formula; space group; system; method; result
Ge3TaC; Pm-3m; -; HISS; average DOS within approximately ±0.4 eV of the Fermi level 0.538 states/eV per atom
B2 CoHf; Pm-3m; -; TPSS; "average DOS within approximately ±0.4 eV of the Fermi level 0.670 states/eV per atom; spin polarisation of the electronic states near the Fermi level 35.08 %; largest on-site spin moment 1.126 μ_B"
Ca4Ag3AuAs4; Imm2; keeping the Ca4Ag3AuP4 lattice; r²SCAN; average DOS within approximately ±0.4 eV of the Fermi level 0.128 states/eV per atom
half-Heusler MgPtSb; F-43m; -; TM; average DOS within approximately ±0.4 eV of the Fermi level 0.420 states/eV per atom